Computed values

- NaFeAlH6 (space group P312), neutral F interstitial, 72-site supercell, all Δμ = 0 relative to the elemental phases: DFT (r2SCAN) formation enthalpy -3.17 eV
- Sc3TaNb2C6 (space group C2/m), (010) surface, 9.5 Å film: r2SCAN+SOC (remark: doubtful: it includes the strain energy of another functional's geometry) specific surface energy 3.07 J/m²
- Pd2Ni(001) (space group I4/mmm), film thickness 16.3 Å: PBEsol+DMFT calculated energy gap 0.00 eV
- Hf2NiC(110) (space group Cmcm), film thickness 9.8 Å: r2SCAN+rVV10 density of states within about 0.2 eV of the Fermi energy 0.595 states/eV per atom